First-principles data

crystal; space group; functional; result
Li2Tl2STe3; C2; HSE; mean Te–neighbor distance (4 nearest neighbors) 2.817 Å
Mg2Hg4Te5Se; Cm; HSE; "mean Te–neighbor distance (4 nearest neighbors) 2.823 Å; mean Se–neighbor distance (4 nearest neighbors) 2.663 Å"
Ag2LiAsTeSe3; P1; r²SCAN; mean Te–neighbor distance (4 nearest neighbors) 2.718 Å
CdZn3Te2Se2; Pmm2; HSE; mean Te–neighbor distance (4 nearest neighbors) 2.680 Å